DFT results

Formula; Symmetry; Method; Surface energy γ [J m-2]; measured
3C-Ag (100) surface; -; r2SCAN; 1.01; Ag (Fm-3m): mean surface energy 1.14 J/m²
CrNb₃₆Si₂₃ (111) surface; Pmm2; r2SCAN; 2.38; -